## celestine (strontium sulphate) in Pnma
a search for surface states (r2SCAN) results
remark: may differ on a face or cut of like energy
calculated Eg(surface, semilocal): 6.44 eV

## tetragonal SrBePF in P4/nmm
a search for surface states (r2SCAN) results
calculated Eg(surface, semilocal): 1.65 eV

## tetragonal ordered Mg0.5Zn0.5BeTe2 in I-4
a search for surface states (r2SCAN) results
calculated Eg(surface, semilocal): 2.38 eV

## tetragonal plumbous iodide in I41/amd
a search for surface states (r2SCAN+rVV10) results
remark: may differ on a face or cut of like energy
calculated Eg(surface, semilocal): 2.10 eV